Calculations on Pb3BeO4 [P63] with HSE06 hybrid DFT yield a computed smallest direct gap of 3.68 eV and a computed electronic band gap E_g with SOC included of 3.35 eV.